According to DFT (r2SCAN), Ir₂NiSe₄ (No. 12) has a ΔE_f of -0.24 eV/atom. At the DFT (r2SCAN) level, Fe₂Ru₂V₃ (No. 12) (spins 120° spiral) shows a largest on-site spin moment of 2.609 μB.